| crystal | space group | system | functional | remark | result |
|---|---|---|---|---|---|
| TaRuPb2O6 | P4/mmm, #123 | - | DFT (PBEsol) | - | lowest ω_opt(Γ) (< 0 if imaginary) -72.42 cm^-1; reflectivity at 589 nm 30.42 %; optical constant n at 589 nm 3.371; absorption index k at 589 nm 0.522; optical constant n at 193 nm 2.267; absorption index k at 193 nm 1.763 |
| Zn4CoMn5 | P4/mmm, #123 | - | PET-OMat-S (machine-learned potential) | doubtful: it relaxed to a cell whose proportions differ from the given one's by over 8% | lowest ω_opt(Γ) (< 0 if imaginary) 70.86 cm^-1 |
| Pt3Ti2 | Cmcm, #63 | - | PET-OMat-S (machine-learned potential) | - | lowest ω_opt(Γ) (< 0 if imaginary) 49.87 cm^-1 |
| Pb4Ir3 | R-3m, #166 | - | MACE-MPA-0 (machine-learned potential) | - | lowest ω_opt(Γ) (< 0 if imaginary) 56.10 cm^-1 |
| Bi2UO6 | P-3m1, #164 | +3% biaxial strain in the (0001) plane | DFT (PBEsol) | - | lowest ω_opt(Γ) (< 0 if imaginary) 62.99 cm^-1; relative permittivity εr (electronic contribution, averaged over directions) 7.816; direction-averaged n(0) 2.796; refractive index difference ne − no -0.078 |
| GaBa4 | I4/m, #87 | - | HSE06 hybrid DFT | - | lowest ω_opt(Γ) (< 0 if imaginary) 40.11 cm^-1 |
| Al7Ir2Ca | I4/mmm, #139 | - | DFT (PBEsol) | - | lowest ω_opt(Γ) (< 0 if imaginary) 82.94 cm^-1 |
| Ti2Zr3Si3 | Cmcm, #63 | - | PET-OMat-S (machine-learned potential) | - | lowest ω_opt(Γ) (< 0 if imaginary) 73.72 cm^-1 |